According to hybrid DFT (HSE06), Co substituting for Si (next to 4 Hf and 4 Si) in HfSi2 (C2/c) (1 in 20) has an average DOS within approximately ±0.4 eV of the Fermi level of 0.244 states/eV per atom.

At the MS-PBEl level, Pb at the Ta position (PbTa) in rhombohedral Ba₂LaO₆Ta (R3̄, rhombohedral) (1 out of 4) (remark: doubtful: it includes the strain energy of another functional's geometry) shows an energy of substitution of 9.16 eV.

According to r²SCAN+D3(BJ)+SOC, neutral C at an interstitial site (Cᵢ) in monoclinic Ag₈LaZn₄ (C2/m, monoclinic) (26 atoms per supercell) has an average DOS within approximately ±0.4 eV of the Fermi level of 0.342 states/eV per atom.

At the MS1 level, hexagonal Au₆InSb (P6̄m2, hexagonal) shows a mean atomic volume of 18.3 Å3/atom.

At the hybrid DFT (HSE06) level, the hexagonal Ge₂Ni₃Pd₃Si(101̄0) surface (P6̄2m, hexagonal) (film thickness 16.1 Å) shows an E_vac − E_F of 4.60 eV.

According to HSEsol, the rhombohedral SeZn(112̄0) surface (R3m, rhombohedral) (film thickness 8.0 Å) has a theoretical minimum direct energy gap of 3.078 eV. Experiment gives bulk SeZn (F-43m) a band gap of 2.8 eV (bulk).

At the DFT (r2SCAN) level, Pd substituting for Fe in Co2FeSi (Fm-3m) (1 in 8) (remark: doubtful) shows a net spin magnetization integrated over the cell of 41.69 μB.

At the SevenNet-0 (machine-learned potential) level, the rhombohedral CrNaSe₂(112̄0) surface (R3m, rhombohedral) (film thickness 7.4 Å) shows a surface energy of 0.52 J m⁻².

According to CAM-B3LYP, Al5As2Sb3 (Cm) has a theoretical bandgap of 4.70 eV.

At the hybrid DFT (HSE06) level, Sb at the Bi position (SbBi) in monoclinic BiCa₂O₆Sc (P2₁/c, monoclinic) (1 out of 4) (remark: doubtful: it includes the strain energy of another functional's geometry) shows an energy of substitution of -2.87 eV.

According to DFT (r2SCAN), monoclinic AsP₂Sr (Cm, monoclinic) has a mean atomic volume of 23.4 Å3/atom.

According to DFT (r2SCAN), cubic Ge₄SiTa₃ (P4̄3m, cubic) has an average DOS within approximately ±0.4 eV of the Fermi level of 0.714 states/eV per atom.

According to hybrid DFT (HSE06), a neutral native Mg interstitial (Mgᵢ) in orthorhombic Mg₅Y₃ (Cmmm, orthorhombic) (Y-rich limit, 32-atom supercell) (remark: doubtful: it includes the strain energy of another functional's geometry) has an energy of formation of 1.68 eV.

According to r²SCAN+SOC, the hexagonal Cd₂Th(101̄1) surface (P6/mmm, hexagonal) (film thickness 15.9 Å) has a surface energy of 0.96 J m⁻².

At the DFT (r2SCAN) level, cubic CuMgPdZr (F4̄3m, cubic) shows an average DOS within approximately ±0.2 eV of the Fermi level of 0.750 states/eV per atom and a mean magnitude of the group velocity on the Fermi surface of 4.209 10⁵ m/s.

At the SevenNet-0 (machine-learned potential) level, tetragonal CuMnPt₁₂Ta₂ (I4/mmm, tetragonal) shows a B_0 of 233 GPa.